{"formula": "self-trapped holes (a peroxide at charge +2) in amorphous InGaZnO4 (cooled at 270 K/ps)", "case": "on atoms within a few Å of an O site at the top of the valence band, originally bonded to Zn at 1.84 Å, Ga at 1.89 Å, Zn at 1.92 Å", "xc": "HISS", "remark": "a learned potential made the glass; not checked against measurements, and a related check on crystals missed; a single hole may be bound too weakly; one site in one model", "(2+/+) level's depth below the conduction band minimum [eV]": 2.14, "(+/0) level's depth below the conduction band minimum [eV]": 2.19, "(2+/+) level relative to the valence band maximum [eV]": 1.28, "(+/0) level relative to the valence band maximum [eV]": 1.23}
{"formula": "amorphous SiO2 with 4.1 OH per nm²", "case": "reaction O-H* + HfCl4 → O-HfCl3* + HCl (first ligand exchange), 1.45 nm² cell", "xc": "transition-state theory on HSE06-D3(BJ)//r²SCAN+rVV10", "remark": "r2SCAN+rVV10 missed its lab check on barriers; one patch of a glass that a learned potential made; the products lie above the transition state; the reference surface relaxed to a lower form", "log10 of the rate constant in s⁻¹ from the adsorbed state at 100 °C": 3.9, "log10 of the rate constant in s⁻¹ from the adsorbed state at 200 °C": 5.7, "log10 of the rate constant in s⁻¹ from the adsorbed state at 300 °C": 6.9, "log10 of the rate constant in s⁻¹ from the adsorbed state at 400 °C": 7.8}